DFT results

At the mBEEF level, Sn substituting for Ta (site 1 of 2) in Ta2W2MoSi10 in Fmm2 (1 in 6) shows a mean density of states in a window of roughly ±0.4 eV centred on EF of 0.175 states/eV per atom.
According to DFT (PBEsol), monoclinic Al2Mg7Zn2 in C2/m, No. 12 has an enthalpy of formation of -0.01 eV/atom.